a 6-atom Nb cluster on β-Si3N4(10-10) with 4.5 NH2 and 4.5 NH per nm², unreacted with the surface / PBEsol (remark: the same calculation in r2SCAN+rVV10 missed its lab check; may include a change of the surface itself; rests on an intact structure that is metastable against reacting with the surface; the flat form isn't level) / energy difference between heaped or upright and flat-lying structures (former minus latter) -1.91 eV